Simulation summary

Task: estimate the PBEsol result for the (100) Al2B2CoMn2 surface in #65 (4.3 Å film).
Answer: magnetic moment 0.71 μB per atom

Task: estimate the PBEsol result for the (100) GeMn2 surface in #139 (8.8 Å film).
Answer: magnetic moment 1.46 μB per atom

Task: estimate the r2SCAN result for the (10-10) BaMnP2Se8 surface in #147 (5.3 Å film) (remark: doubtful).
Answer: magnetic moment 0.33 μB per atom

Task: estimate the r2SCAN result for a (100) film of Fe2RhAu (about 8 Å thick ({110} on the underlying tetragonal axes)).
Answer: magnetic moment 1.79 μB per atom